Computed values

ordered Mg$_{0.8}$Zn$_{0.2}$S (R3m, rhombohedral) by HSE06 → E$_{f}$ -1.44 eV per atom
BeTaBO$_{5}$ (P4/nmm, tetragonal) by HSE06 → calculated bandgap 5.37 eV
TiGeO$_{4}$ (Cmmm, orthorhombic) by r²SCAN → density 5.17 g/cm³, decomposition energy (negative if stable) 15 meV/atom, atomisation energy per atom 5.88 eV per atom
Ba$_{2}$BiO$_{4}$ (I4/mmm, tetragonal), temperature: 300 by self-consistent phonons (a learned potential corrected by r²SCAN, on DFT's structure as the potential relaxed it when warm) → lowest static phonon frequency in the supercell at room temperature (SCPH, r2SCAN-corrected potential) -83 cm-1, static frequency of the softest cell-doubling mode at room temperature (SCPH, r2SCAN-corrected potential) -83 cm-1, static frequency of the lowest Γ-point optical phonon at room temperature from SCPH with an r2SCAN-corrected potential 66 cm-1, SCPH anharmonicity parameter σ at room temperature with quantum nuclear motion, using an interatomic potential corrected to the r2SCAN level 0.41, mean atomic volume at room temperature by SCPH with an r²SCAN-corrected machine-learned force field 18.62 Å³/atom, σ^A (300 K, SCPH, r2SCAN-corrected MLIP, no zero-point motion) 0.40
spinel MgAl$_{2}$S$_{4}$, wavelength: 248, thickness: 2000, diameter: 50, bias: 3, gap: HSE06, bands: semilocal by HSE06, without spin-orbit coupling → calculated absorber energy bandgap (E$_{g}$) in the photodiode 3.50 eV
Hg$_{3}$V$_{2}$O$_{6}$ (P-1, triclinic) by r²SCAN → E$_{f}$ -1.69 eV per atom
MgNbCoB$_{6}$ (Pmma, orthorhombic) by PBEsol → net magnetization 0.00 μB per atom
BaLaScZrO6 (Pc) by r²SCAN → bulk modulus B 154 GPa
GeW$_{18}$O$_{38}$ (P3, trigonal), temperature: 300, grain: 50 by Boltzmann equation in r²SCAN+U → lattice thermal conductivity anisotropy κ$_{max}$/κ$_{min}$ at room temperature (r2SCAN+U, BTE) 1.02, average frequency-normalised phonon broadening at room temperature from r2SCAN+U Boltzmann transport calculations 0.58 %, κ$_{C}$/(κ$_{P}$ + κ$_{C}$) at room temperature (r2SCAN+U phonon BTE) 3.88 %, average lattice thermal conductivity at room temperature for a grain size of 50 nm (r2SCAN+U) 4.2 W/(m·K)
MgBeSiO$_{4}$ (Cmcm, orthorhombic) by r²SCAN, of the electrons alone, at long wavelengths → linear birefringence 0.029, refractive index n 1.690
Ti$_{3}$SnO$_{8}$ (P-4m2, tetragonal) by r²SCAN+U → elastic shear modulus 57 GPa, modulus of elasticity 156 GPa
ordered Sn$_{0.5}$Ge$_{0.5}$Te (R3m, rhombohedral), temperature: 900, bands: hse06, carriers: electrons, doping: 19 by strained cells' levels (r²SCAN, without spin-orbit coupling) → deformation potential Ξ of the conduction band 2.8 eV